First-principles data

DFT-r2SCAN predicts that HgZnSe2 in P3m1 (under biaxial strain of -0.5% in the (0001) plane) has a lattice constant a of 4.148 Å, a lattice constant c of 27.80 Å, a density of 6.796 g/cm³, a mean distance to the nearest neighbour of 2.518 Å, a shortest distance from Zn to its first shell of neighbours of 2.436 Å and a longest distance from Zn to its first shell of neighbours of 2.512 Å.